A 2D slab of Ga4TeSeS2 was studied in DFT (r2SCAN) (remark: doubtful), where its electron affinity (EA) equals 3.97 eV. Within DFT (LDA), cubic Ag2LiGe(1 1 0) (Fm-3m, #225) (slab thickness = 9.1 Å) (remark: doubtful: it includes the strain energy of another functional's geometry) is found to have a surface energy σ of 0.90 J m-2.